With DFT-PBE, we obtain for a Ge$_2$BiSbTe$_5$(010) slab (Cm) (6.2 Å thick film) an ionization potential of 4.6 eV.
Calculations on the (010) surface of Mo2C (Pbcn) (9.0 Å film) with DFT-PBE yield a density of states N(E) averaged over approximately E$_F$ ± 0.2 eV of 0.673 states/eV per atom.